crystal & symmetry & system & functional & remark & log10 P (permeability in atoms/m/s, T = 100 °C) & log10 P (permeability in atoms/m/s, T = 400 °C) & log10 P (permeability in atoms/m/s, T = 800 °C) \\
\hline
orthorhombic rhodium silicide (RhSi) & Pnma & migration of the carbon interstitial, along [100], the fastest diffusion direction, p(CH₄) = p(H₂) = 1 bar, assuming a dilute solution and no compound formation & RPBE + harmonic transition-state theory on rescaled r2SCAN geometries and vibrations & not checked against measurements & -43.0 & -11.4 & 3.4 \\
cubic OsAl & Pm3̄m & migration of the iodine interstitial, ground state I on an Al site with the Al atom pushed out, 1 bar I2, dilute limit, no compound formation & PBEsol + harmonic transition-state theory on rescaled r2SCAN geometries and vibrations & not checked against measurements; the lowest interstitial has a host atom off its site, which may take a high barrier to reach; the small cell strains the interstitial, raising its energy; the small cell strains the saddle, raising its energy; one saddle of the network is mostly a move of host atoms, with an assumed prefactor; reaching this path from the most stable site may cost more & -130.5 & -64.8 & -34.3 \\
tetragonal niobium trialuminide (NbAl₃) & I4/mmm & migration of the phosphorus interstitial, along the fastest axis, parallel to the (001) plane, PH₃ and H₂ partial pressures of 1 bar each, dilute-solution approximation, compound formation neglected & RPBE + harmonic transition-state theory on rescaled r2SCAN geometries and vibrations & not checked against measurements & -38.4 & -11.0 & 1.9 \\
cubic tungsten (W) & Pm3̄n & migration of the carbon interstitial, CH₄ and H₂ partial pressures of 1 bar each, dilute-solution approximation, compound formation neglected & RPBE + harmonic transition-state theory on rescaled r2SCAN geometries and vibrations & the same calculation in r2SCAN missed its lab check on diffusivities & -20.5 & 1.1 & 11.3 \\
tetragonal Nb₄N₃ & I4/mmm & migration of the fluorine interstitial, ground state F_N with the N atom pushed out, fast axis, weakly anisotropic, p(HF) = p(H₂) = 1 bar, infinite dilution, compound formation suppressed & r2SCAN+rVV10 + harmonic transition-state theory on rescaled r2SCAN geometries and vibrations & not checked against measurements; the lowest interstitial has a host atom off its site, which may take a high barrier to reach & -46.3 & -17.4 & -3.9 \\
hexagonal vanadium disilicide (VSi₂) & P6₂22 & migration of the oxygen interstitial, along the fastest axis, parallel to the (001) plane, H₂O and H₂ partial pressures of 1 bar each, dilute-solution approximation, compound formation neglected & r2SCAN+rVV10 + harmonic transition-state theory on rescaled r2SCAN geometries and vibrations & not checked against measurements; a lower path may have been missed & -18.4 & -1.4 & 6.7 \\